Computed values

wurtzite AlN (space group P63mc), As on N's site, charge +3, spin 1/2, about C1 symmetry, nucleus: Al with 4 N at 1.86 to 1.91 Å, 4.96 Å from the atom with the most spin by HSE06 (remark: the isotropic part lacks core polarization) → ²⁷Al principal hyperfine constant Aii (smallest in magnitude) 6.23 MHz, intermediate-magnitude principal value of the ²⁷Al hyperfine tensor 6.30 MHz, principal ²⁷Al hyperfine coupling of largest magnitude 12.3 MHz
α-Al2O3 (space group R-3c), interstitial O, charge -1, spin 1/2, about C2 symmetry, nucleus: Al with 7 O at 1.85 to 2.14 Å, 1.85 Å from the atom with the most spin, mean of 2 alike by HSE06 (remark: this charge is never the stable one; the isotropic part lacks core polarization) → ²⁷Al principal hyperfine constant Aii (smallest in magnitude) -31.2 MHz, intermediate-magnitude principal value of the ²⁷Al hyperfine tensor -33.0 MHz, principal ²⁷Al hyperfine coupling of largest magnitude -34.4 MHz